First-principles data

Task: estimate the r2SCAN result for AlCoLa [C2/m].
Answer: wavelength (dip in reflectance) 500 nm and reflectance (dip in reflectance) 48 %